Computed values

Q: What does r2SCAN meta-GGA give for Pb₃Cd₃(BO₃)₄ (P6₃/m, hexagonal)?
A: The conduction-band effective mass is 1.30 m_0.

Q: What does r2SCAN meta-GGA give for Y5ScN6 (C2/m)?
A: The Y 4d PDOS per atom integrated over occupied states is 1.4, the centre of gravity of the occupied Y 4d states with respect to the top of the valence band is -2.08 eV, the Sc 3d PDOS per atom integrated over occupied states is 1.3, the centre of gravity of the occupied Sc 3d states with respect to the top of the valence band is -1.89 eV, the N 2p PDOS per atom integrated over occupied states is 4.2 and the centre of gravity of the occupied N 2p states with respect to the top of the valence band is -1.86 eV.

Task: estimate the r2SCAN meta-GGA result for Y₄MnSn₈ (Pmm2, orthorhombic).
Answer: total magnetic moment per atom 0.00 μ_B/atom

Q: What does r2SCAN+rVV10 give for Rb₂Li₂PaSe₄ (C2/m, monoclinic)?
A: The centre of gravity of the occupied Se 4p states with respect to the top of the valence band is -2.84 eV.

Q: What does r2SCAN meta-GGA give for NbMnP (P21/m)?
A: The Nb 4d PDOS at EF (states/eV/Nb atom) is 0.61, the Mn 3d PDOS at EF (states/eV/Mn atom) is 0.59 and the P 3p PDOS at EF (states/eV/P atom) is 0.076.

Q: What does r2SCAN+U+rVV10 give for KCoBr₂F (P2₁/m, monoclinic)?
A: The conduction-band effective mass is 29.00 m_0.

Task: estimate the r2SCAN meta-GGA result for CaRh3SnGe (P-6m2).
Answer: interband contribution to ε2 at 0.5 eV 36, interband contribution to ε2 at 0.75 eV 15, interband contribution to ε2 at 1 eV 18, interband contribution to ε2 at 1.25 eV 25, interband contribution to ε2 at 1.5 eV 24 and interband contribution to ε2 at 2 eV 15

Task: estimate the r2SCAN meta-GGA result for Ir₄Ga₃Al (P4/mmm, tetragonal).
Answer: absorption cross section per unit volume of a small sphere in water from 400 to 700 nm 14 μm²/μm³ and absorption cross section per unit volume of a small sphere in water from 700 to 1350 nm 6.0 μm²/μm³

Task: estimate the r2SCAN meta-GGA result for Y₃MgPd₈ (R3m, rhombohedral).
Answer: interband contribution to ε2 at 3 eV 11 and interband contribution to ε2 at 5 eV 6.8

Task: estimate the r2SCAN+rVV10 shifted to the HSE06 gap result for C₁₆H₁₁NO₃ (P-1, triclinic).
Answer: static refractive index n(0) 2.13, electronic contribution to the dielectric constant 4.56, RI at 589 nm 1.88, long-wavelength Δn 0.906, 589 nm birefringence 0.807 and threshold energy for direct absorption of 1 per micrometer 1.47 eV

Q: What does r2SCAN meta-GGA give for FrPtAtO6 (P312)?
A: The minimum platinum–oxygen bond distance d_min is 1.99 angstrom, the minimum astatine–oxygen bond distance d_min is 2.06 angstrom and the minimum francium–oxygen bond distance d_min is 3.11 angstrom.

Q: What does r2SCAN+rVV10 give for C₂₂H₂₈Cd₂Cl₂N₄O₆ (P-1, triclinic)?
A: The mh* (11° from b) is 14 m_0.

Q: What does r2SCAN meta-GGA give for Cs₂Ba(SeO₃)₂ (R-3m, rhombohedral)?
A: The electron density-of-states effective mass is 6.1 m_0, the effective DOS Nc (T = 300 K) is 3.8e+20 per cm³, the energy separation between the two lowest conduction bands is 0.11 eV, the effective hole mass is 5.8 m_0, the valence-band density-of-states effective mass is 13 m_0 and the VB effective density of states at room temperature is 1.1e+21 per cm³.

Q: What does r2SCAN meta-GGA give for Y2Ir5P2 (P4/mmm)?
A: The optical dielectric constant (real part, 633 nm) is 5.3 and the ε″(633 nm) is 27.

Q: What does r2SCAN meta-GGA give for Mg₂FeIrGe₂ (Ibam, orthorhombic)?
A: The average Bader charge of Mg is 1.60 e, the average Bader charge of Fe is 0.11 e, the average Bader charge of Ir is -1.33 e and the average Bader charge of Ge is -0.99 e.

Task: estimate the r2SCAN+rVV10 result for C₁₂H₁₂FN₅O₃ (P-1, triclinic).
Answer: ΔE(VB1–VB2) 0.06 eV

Task: estimate the r2SCAN+rVV10 result for Ca₂MgBi₂ (P2₁/c, monoclinic).
Answer: 46 component of the elastic stiffness tensor in Voigt notation 2.1 GPa

Task: estimate the r2SCAN meta-GGA result for Gd₅Pt₂In₄ (Pbam, orthorhombic).
Answer: average Bader charge of Gd 1.37 e, average Bader charge of Pt -1.77 e and average Bader charge of In -0.83 e

Q: What does r2SCAN meta-GGA give for K₂Na₂CeO₄ (C2/m, monoclinic)?
A: The m* of holes at 9° from the normal to (001) is 3.6 m_0 and the b-axis hole mass mh,b is 35 m_0.

Q: What does r2SCAN meta-GGA give for Ba₃PdAg (Cmcm, orthorhombic)?
A: The density is 5.13 g/cc.

Task: estimate the r2SCAN meta-GGA result for dichromium phosphide (Cr₂P) (P-62m, hexagonal).
Answer: volume scaling exponent of the magnetic moment 1.54 and bulk modulus of elasticity 102 GPa

Task: estimate the r2SCAN meta-GGA result for SrRh₂B₂N (I4/mmm, tetragonal).
Answer: mean atoms-in-molecules (AIM) basin volume for Sr 15.6 Å³, mean atoms-in-molecules (AIM) basin volume for Rh 17.1 Å³, mean atoms-in-molecules (AIM) basin volume for B 5.7 Å³ and mean atoms-in-molecules (AIM) basin volume for N 14.2 Å³

Q: What does r2SCAN+U+rVV10 shifted to the HSE06 gap give for YMnCl₆ (C2, monoclinic)?
A: The theoretical blueshift of the absorption onset from the bandgap is 0.18 eV, the threshold energy for direct absorption of 10 per micrometer is 2.59 eV, the α_dir(589 nm) is 0.00 per μm and the ideal solar cell efficiency for a 0.5 μm thick absorber with direct absorption only is 18.3 %.

Task: estimate the r2SCAN meta-GGA result for Y₂Sc₂O (P4/mmm, tetragonal).
Answer: cell volume per atom 21.9 Å^3/atom

Q: What does r2SCAN meta-GGA give for LaInSn₂ (P4/mmm, tetragonal)?
A: The optical dielectric constant (real part, 633 nm) is -15 and the ε″(633 nm) is 17.

Q: What does r2SCAN+rVV10 shifted to the HSE06 gap give for SrP₂S₆ (C2/c, monoclinic)?
A: The n (λ = 589 nm, E nearly ⊥ bc) is 2.41, the refractive index n along [010] at λ = 589 nm is 2.43 and the 589 nm refractive index for polarization 10° off the c-axis is 2.46.

Task: estimate the r2SCAN meta-GGA result for CuIn (Cmcm, orthorhombic).
Answer: optical dielectric constant (real part, 633 nm) -11 and ε″(633 nm) 18

Task: estimate the r2SCAN meta-GGA result for InAlRuO₆ (P-31c, trigonal).
Answer: rigidity modulus 84.0 GPa, tensile modulus 219 GPa, Poisson's ratio ν 0.30, density 5.79 g/cc, bulk modulus of elasticity 177 GPa and universal anisotropy 0.22

Q: What does r2SCAN meta-GGA give for HfTaW (Imma, orthorhombic)?
A: The unscreened plasma energy of the conduction electrons is 4.46 eV, the minimum Drude plasma frequency over polarization directions is 4.12 eV, the absorptance averaged over the solar spectrum in the opaque limit is 40 %, the fraction of daylight transmitted by a 10-nm-thick film is 14 % and the interband ε2 averaged over 800–2500 nm is 36.

Q: What does r2SCAN meta-GGA give for Hf₂RuAl₃ (P6₃/mmc, hexagonal)?
A: The 11 component of the elastic stiffness tensor in Voigt notation is 267 GPa, the 12 component of the elastic stiffness tensor in Voigt notation is 95.1 GPa, the 13 component of the elastic stiffness tensor in Voigt notation is 93.5 GPa, the 33 component of the elastic stiffness tensor in Voigt notation is 299 GPa and the 44 component of the elastic stiffness tensor in Voigt notation is 121 GPa.

Q: What does r2SCAN meta-GGA give for Fe2Ge3 (R-3c)?
A: The mean Fe spin moment together with the spin it induces in its surroundings is 1.4 Bohr magnetons.

Task: estimate the r2SCAN meta-GGA result for V₄WS₈ (P6₃/mmc, hexagonal).
Answer: Pugh's ductility index (B/G) 1.24, compressional wave velocity 5.95 km s⁻¹, shear sound velocity 3.71 km s⁻¹, average sound speed v_avg 4.08 km s⁻¹, Debye characteristic temperature 478 K and κL,min 1.1 W m-1 K-1